[DFT-r2SCAN] cubic CaO (space group Fm-3m, No. 225), under (110)[1-10] shear, all other stress components relaxed: lowest phonon frequency on a small supercell's q-grid at shear strain γ = 7% (zone-center acoustic modes omitted, negative for an unstable mode) = 4.68 THz, lowest phonon frequency on a small supercell's q-grid at shear strain γ = 10.5% (zone-center acoustic modes omitted, negative for an unstable mode) = 2.66 THz
[DFT-r2SCAN] VAl3 (space group I4/mmm), D022 structure, in tension along [100], other stresses relaxed (remark: run without spin, though a magnetic state lies lower at the highest stress; past the first instability in r2SCAN): min. phonon freq. (13.8% tensile strain, small-supercell q-points, excl. Γ acoustic modes, imaginary if < 0) = -0.86 THz
[DFT-r2SCAN] cubic RhAl (space group Pm-3m, No. 221), stretched along [100], otherwise unconstrained (remark: past the first instability in r2SCAN): min. phonon freq. (27.5% tensile strain, small-supercell q-points, excl. Γ acoustic modes, imaginary if < 0) = -0.99 THz, min. phonon freq. (30% tensile strain, small-supercell q-points, excl. Γ acoustic modes, imaginary if < 0) = -1.91 THz, min. phonon freq. (47.5% tensile strain, small-supercell q-points, excl. Γ acoustic modes, imaginary if < 0) = -4.30 THz
[DFT-r2SCAN] TaN (space group P-62m), ε-phase structure, in shear on (01-10) along [2-1-10], other stresses relaxed: lowest phonon frequency on a small supercell's q-grid at shear strain γ = 24.5% (zone-center acoustic modes omitted, negative for an unstable mode) = 2.58 THz
[DFT-r2SCAN] cubic CoSi2 (space group Fm-3m, No. 225), cubic fluorite, shear plane (111), shear direction [1-10], all other σij = 0: lowest phonon frequency on a small supercell's q-grid at shear strain γ = 7% (zone-center acoustic modes omitted, negative for an unstable mode) = 2.64 THz, lowest phonon frequency on a small supercell's q-grid at shear strain γ = 10.5% (zone-center acoustic modes omitted, negative for an unstable mode) = 0.89 THz
[DFT-r2SCAN] cubic ScN (space group Fm-3m, No. 225), stretched along [110], otherwise unconstrained (remark: past the first instability in r2SCAN): min. phonon freq. (7.5% tensile strain, small-supercell q-points, excl. Γ acoustic modes, imaginary if < 0) = -1.69 THz, min. phonon freq. (10% tensile strain, small-supercell q-points, excl. Γ acoustic modes, imaginary if < 0) = -4.23 THz, min. phonon freq. (15% tensile strain, small-supercell q-points, excl. Γ acoustic modes, imaginary if < 0) = -6.22 THz, min. phonon freq. (22.5% tensile strain, small-supercell q-points, excl. Γ acoustic modes, imaginary if < 0) = -9.30 THz
[DFT-r2SCAN] cubic PtAl2 (space group Fm-3m, No. 225), fluorite lattice, stretched by the same strain in all directions in the (100) plane, thickness free to change (remark: past the first instability in r2SCAN): frequency of the softest non-translational phonon mode in a small supercell under 12% biaxial strain (negative values denote imaginary modes) = 1.43 THz, frequency of the softest non-translational phonon mode in a small supercell under 14% biaxial strain (negative values denote imaginary modes) = 1.39 THz, frequency of the softest non-translational phonon mode in a small supercell under 16% biaxial strain (negative values denote imaginary modes) = -2.23 THz, frequency of the softest non-translational phonon mode in a small supercell under 18% biaxial strain (negative values denote imaginary modes) = -3.45 THz, frequency of the softest non-translational phonon mode in a small supercell under 20% biaxial strain (negative values denote imaginary modes) = -4.34 THz
[DFT-r2SCAN] cubic CoAl (space group Pm-3m, No. 221), under (001)[100] shear, all other stress components relaxed (remark: run without spin, though a magnetic state lies lower at the highest stress): lowest phonon frequency on a small supercell's q-grid at shear strain γ = 24.5% (zone-center acoustic modes omitted, negative for an unstable mode) = 2.70 THz